Crystal	Space group	System	Method	Remark	Result
monoclinic HfO$_2$	P2$_1$/c, no. 14	Nb$_{Hf}$, charge 0, spin 1/2, about C1 symmetry, nucleus: O with 1 Nb at 2.00 Å and 2 Hf at 2.07 to 2.13 Å, 2.0 Å from the atom with the most spin	HSE	the sign means little, as η is near 1	eQV_zz/h at the ¹⁷O nucleus 1.44 MHz; quadrupole asymmetry parameter 0.98
alpha-Al$_2$O$_3$	-	N$_{O}$-Mg$_{Al}$ complex, charge 0, spin 1, about C1 symmetry, nucleus: O with 3 Al at 1.83 to 1.94 Å and 1 Mg at 2.07 Å, 2.7 Å from the atom with the most spin	r2SCAN on HSE06 geometries	the sign means little, as η is near 1	eQV_zz/h at the ¹⁷O nucleus 2.27 MHz